* otherwise uncovered (10-10) surface of InN, reaction CH3* + H* → CH2* + H2(g) (elimination from an adsorbed fragment; the group's H leaves with the other site's H, and its C atom bonds to that site) at two bonded surface atoms (In-CH3 and N-H), surface cell area 1.61 nm²: rev-vdW-DF2//r2SCAN+rVV10 (remark: not checked against measurements; other bonds change too) reaction energy (to the separated products) 1.73 eV, reaction energy (to the adsorbed products, before desorption) 1.67 eV, desorption energy of the gaseous product 0.06 eV
* *MoBr4 + *SiCl3 → *MoBr3 + *SiBrCl3 on Si-terminated Mo5Si3(110): RPBE//rev-vdW-DF2 (remark: this method puts whole depositions too far uphill) reaction energy (each species adsorbed separately) -0.87 eV
* elementary step SiC* → C* + Si* on CoAl(110) (Al/Co-terminated): optB88-vdW//rev-vdW-DF2 (remark: not checked against measurements) reaction energy (each species adsorbed separately) -0.73 eV
* surface reaction CH3OH(ads) → CH3O(ads) + H(ads) on Cp-covered Ru(10-15) (1.8 Cp nm⁻²), 1.69 nm² surface supercell: r2SCAN+rVV10//rev-vdW-DF2 (remark: not checked against measurements) reaction energy (each species adsorbed separately) -1.05 eV
* Ge(111) whose top-layer Ge atoms each carry one F, etch step Cl2(g) → Cl (on a further Ge) + Cl (on a further Ge), with the surface's Ge-Ge and Ge-Ge parted, and Ge-F formed (the first reaction of Cl2 near the Ge-Ge back bond of (*Ge)GeF3; once the site has reacted with 2 F2), surface unit cell of 1.25 nm²: r2SCAN+rVV10 (remark: not checked against measurements; a ligand bridges two atoms, which the equation doesn't show; an adsorbed atom starts beneath the surface) reaction energy (from the separated reactants to the product) -1.25 eV
* Si(111) whose top-layer Si atoms each carry one Br, etch step (*Si)3SiBr + F(g) → Si-F-Si, with the radical bridging the two atoms whose bond has parted (F• breaking the Si-Si back bond), surface unit cell of 1.15 nm²: RPBE//r2SCAN+rVV10 (remark: not checked against measurements; its electronic state is in doubt) reaction energy (from the separated reactants to the product) -1.82 eV
* elementary step CCH2CHCCCHCHC* + * → CCHCHCCCHCHC* + H* on Ir(100): optB88-vdW//rev-vdW-DF2 (remark: not checked against measurements) reaction energy (each species adsorbed separately) -0.10 eV
* HCO* dissociation to CH* + O* on the (110) face of Al-terminated D0₂₃ (ZrAl3-type) ZrAl3: rev-vdW-DF2 (remark: not checked against measurements) reaction energy (each species adsorbed separately) -1.94 eV